DFT results

compound  symmetry  theory  ΔHf [eV/atom]
Li2CoVO4  R-3m, no. 166  r²SCAN  -2.15
LiGeP  P63mc  rev-vdW-DF2  -0.33
Li8Al  I4/mmm, no. 139  PBE  -0.04
NaLi3Cr3F12  Pnnn, no. 48  r2SCAN+U  -3.00